Q: What does TASK give for N_O point defect close to the interface of amorphous HfO2 on amorphous InGaZn4O7 (1.9 Å into the amorphous InGaZn4O7 from interface 2, at a site bonded to 1 Ga + 1 In + 2 Zn) (remark: one site in one model; the glass itself may hold the carrier; a nearby site is lower; a lower state of another sort isn't counted; includes a wider rearrangement of the stack; not converged with the cell's size; the same calculation in HSE06 missed its lab check)?
A: The ε(+5/-1) − E_VBM, a-InGaZn4O7 is 0.76 eV.